Simulation summary

Compound & Space group & Case & Functional & Remark & Result \\
\hline
intermetallic LaCuAuAg & #160 & - & SevenNet-l3i5 (machine-learned potential) & - & shear modulus (Hill average) 16.97 GPa; Young's modulus (Hill average) 47.33 GPa; elastic constant C11 113.1 GPa; elastic constant C12 73.56 GPa; elastic constant C13 58.43 GPa; elastic constant C33 82.94 GPa \\
Sn2Pb4S3Se3 & #12 & - & HSE06 & - & calculated smallest direct gap 0.401 eV \\
zincblende SiGe & - & ε_biax = +2.4% in the (111) plane & Tersoff (force field) & - & volume 22.1 Å³/atom \\
intermetallic BaGa3Al & #107 & - & LDA & - & formation energy -0.49 eV/atom \\
CuHg2InTe4 & Cm & - & r2SCAN & - & lattice constant a 16.81 Å; lattice constant b 4.514 Å; lattice constant c 7.811 Å; density 6.896 g/cm³; mean distance to the nearest neighbour 2.705 Å; β of the conventional cell 117.7 ° \\
Ba3GeSe5 & #140 & - & PBEsol & - & formation energy -1.50 eV/atom \\
intermetallic TiNb2Al9 & #69 & under an applied pressure of 2.5 GPa & PBEsol & - & volume 15.3 Å³/atom \\
potassium aluminum selenide (KAlSe2) & #122 & - & LAK & - & mean electron effective mass 0.28 m_e \\
CdCu2GeS2Se2 & #42 & ε_biax = -2.4% in the (001) plane & PBEsol & without LO-TO splitting & highest zone-center phonon frequency 342 cm-1 \\
strontium thorium bromide (SrThBr6) & #12 & in the unit cell of CaThBr6 & HSE06+D3(BJ) & - & calculated smallest direct gap 5.003 eV \\
KCsAsH & #156 & - & HSE06 & - & calculated band gap 1.47 eV \\
strontium magnesium oxide (SrMgO4) & #5 & - & PBEsol & - & calculated smallest direct gap 3.480 eV \\